First-principles data

r2SCAN gives Y₃Ge₇ (Cmmm, orthorhombic) an average DOS within approximately ±0.2 eV of the Fermi level of 0.362 states/eV per atom.
PBEsol gives NiCd₆ (R3̄m, rhombohedral) (on the lattice of NiAg6) an average DOS within approximately ±0.2 eV of the Fermi level of 0.213 states/eV per atom.